crystal, symmetry, system, functional, result
MnFe4PdCo2, Pmmm, -, MACE-MPA-0 (machine-learned potential), Hill-averaged shear modulus GH 63.32 GPa; VRH Young's modulus 168.2 GPa; Poisson's ratio νH in the Hill approximation 0.328; polycrystalline longitudinal sound velocity 5.418 km s⁻¹; isotropic aggregate VS 2.739 km s⁻¹; ΘD (elastic) 395.4 K
orthorhombic PbZn₂O₃, Immm, in the unit cell of BaZn₂O₃, r2SCAN, Hill-averaged shear modulus GH 39.58 GPa; VRH Young's modulus 106.0 GPa; Poisson's ratio νH in the Hill approximation 0.339; polycrystalline longitudinal sound velocity 4.492 km s⁻¹; isotropic aggregate VS 2.218 km s⁻¹
monoclinic Cs₂BaCd₂Se₄, C2/m, -, PET-OMat-S (machine-learned potential), Hill-averaged shear modulus GH 9.52 GPa; VRH Young's modulus 24.00 GPa; Poisson's ratio νH in the Hill approximation 0.260; polycrystalline longitudinal sound velocity 2.499 km s⁻¹; isotropic aggregate VS 1.423 km s⁻¹; ΘD (elastic) 141.3 K
orthorhombic SnZn₃S₂Se₂, Cmm2, -, PBEsol, Hill-averaged shear modulus GH 18.13 GPa; VRH Young's modulus 48.43 GPa; Poisson's ratio νH in the Hill approximation 0.336; polycrystalline longitudinal sound velocity 3.855 km s⁻¹
In5GaSb3As3, Cm, -, MACE-MPA-0 (machine-learned potential), Hill-averaged shear modulus GH 19.30 GPa; VRH Young's modulus 50.67 GPa; Poisson's ratio νH in the Hill approximation 0.313; HV (empirical estimate) 2.914 GPa; polycrystalline longitudinal sound velocity 3.636 km s⁻¹; isotropic aggregate VS 1.898 km s⁻¹
monoclinic Ca₂GeF₈, C2/m, -, PET-MAD-S 1.6 (machine-learned potential), Hill-averaged shear modulus GH 33.05 GPa; VRH Young's modulus 86.42 GPa; Poisson's ratio νH in the Hill approximation 0.307; polycrystalline longitudinal sound velocity 5.763 km s⁻¹; isotropic aggregate VS 3.039 km s⁻¹; ΘD (elastic) 431.8 K
monoclinic Li₅HF₄, C2/m, -, PET-MAD-S 1.6 (machine-learned potential), Hill-averaged shear modulus GH 52.71 GPa; VRH Young's modulus 124.0 GPa; Poisson's ratio νH in the Hill approximation 0.176; polycrystalline longitudinal sound velocity 7.589 km s⁻¹; isotropic aggregate VS 4.757 km s⁻¹; ΘD (elastic) 781.0 K
monoclinic Cs₄CdZnSn₂, C2/m, -, PBEsol, Hill-averaged shear modulus GH 4.95 GPa; VRH Young's modulus 13.09 GPa; Poisson's ratio νH in the Hill approximation 0.323; polycrystalline longitudinal sound velocity 2.032 km s⁻¹; isotropic aggregate VS 1.039 km s⁻¹
orthorhombic KTlCdZrS₄, I222, -, PET-OMat-S+D3(BJ) (machine-learned potential), Hill-averaged shear modulus GH 10.46 GPa; VRH Young's modulus 28.01 GPa; Poisson's ratio νH in the Hill approximation 0.338; polycrystalline longitudinal sound velocity 2.982 km s⁻¹; isotropic aggregate VS 1.474 km s⁻¹; ΘD (elastic) 168.9 K
tetragonal VAs, I4₁md, -, optB86b-vdW, Hill-averaged shear modulus GH 90.34 GPa; VRH Young's modulus 227.0 GPa; elastic constant C11 254.3 GPa; elastic constant C12 142.3 GPa; elastic constant C13 102.1 GPa; elastic constant C33 212.5 GPa
monoclinic Na₂Co₂TeO₆, C2/m, -, MACE-MPA-0 (machine-learned potential), Hill-averaged shear modulus GH 30.84 GPa; VRH Young's modulus 81.16 GPa; Poisson's ratio νH in the Hill approximation 0.316; polycrystalline longitudinal sound velocity 4.992 km s⁻¹; isotropic aggregate VS 2.590 km s⁻¹; ΘD (elastic) 369.7 K
orthorhombic CSi₄, Imm2, -, PET-OMAD-S (machine-learned potential), Hill-averaged shear modulus GH 65.35 GPa; VRH Young's modulus 163.8 GPa; Poisson's ratio νH in the Hill approximation 0.253; HV (empirical estimate) 9.868 GPa; polycrystalline longitudinal sound velocity 8.584 km s⁻¹; isotropic aggregate VS 4.935 km s⁻¹